DFT results

## single Al atom adsorbed at the B step edge (triangular microfacet) of Cu(111)
r²SCAN+rVV10 results
remark: this method missed its lab check on metal adatoms; one such structure, met by chance
E_ads relative to the isolated atom, incorporated or surface-restructured configuration: -4.450 eV